Calculated properties

## a 4-atom Nb cluster on monolayer MoSe2, lowest form found, unreacted with the surface
GGA-PBEsol results
remark: the same calculation in r2SCAN+rVV10 missed its lab check; the program warned about an electronic state
E_detach (one atom to an isolated adatom): 2.88 eV
E_b = (E_slab + n E_atom − E_cluster/slab)/n: 4.91 eV

## gallium zinc oxide (amorphous, 1 Ga per 2 Zn), O atom (bonded to 2 Ga and 1 Zn; 2.62 Å from the defect) at interstitial H (charge -1; as H on metal; nearest metals Zn at 1.7 Å, Ga at 1.7 Å, Ga at 2.7 Å, Zn at 2.8 Å and Zn at 3.1 Å)
r²SCAN results
remark: such values missed their lab check; a learned potential made the glass; usually not the lowest form at this charge
¹⁷O QCC (C_Q): 5.74 MHz
asymmetry parameter of the nuclear quadrupole interaction: 0.57

## α-cristobalite SiO2(101) with 4.9 single silanols per nm², band of the torsion of OH bonded to Hf (one mode per cell) at the reacting site before the step Hf-O-H* + GaMe3 → Hf-O-GaMe2* + CH4 (earlier: HfCl4 binds at O-H and loses Cl as HCl, then H2O replaces the grafted group's Cl with OH, releasing HCl (three times)), 1.6 nm² cell
GGA-PBEsol results
remark: not checked against measurements; less sure, as it couples to atoms that were held
out-of-plane IR intensity per cell: 12 km/mol

## a-InGaZnO (In:Ga:Zn = 2:1:2), Zn atom (neighbours O at 1.90, 1.96, 2.03 and 2.08 Å; nearest metal Zn at 2.68 Å; 3.79 Å from the defect) at interstitial H (charge +1; as a hydroxyl; nearest metals Zn at 2.4 Å, Zn at 2.5 Å, Zn at 2.5 Å, In at 2.6 Å and In at 3.0 Å)
LAK on r2SCAN geometries results
remark: such values missed their lab check; a learned potential made the glass; includes a lasting rearrangement of the glass
⁶⁷Zn C_Q: 17.9 MHz
asymmetry parameter of the nuclear quadrupole interaction: 0.83